DFT results

SevenNet-0 (machine-learned potential) run on Pb2HfRuO6 (C2/m) (remark: without LO-TO splitting) finished: highest optical phonon frequency at Γ = 699 cm⁻¹